first transition state in the aqueous cleavage of the Si-Si bond of SiF-Si across the dimer of a nine-atom cage cut from Si(100) and capped with H (a cluster model of silicon) by F⁻, 3 further explicit waters, etchant at 1 mol/L, associative path; at this point: Si-F forms / B3LYP-D4/C-PCM / Si(central)–Si(leaving) bond length: 2.370 Å / magnitude of the imaginary frequency ν‡: 88 1/cm / Si-F distance (forming bond): 2.136 Å / forming bond–leaving group bond angle: 82 °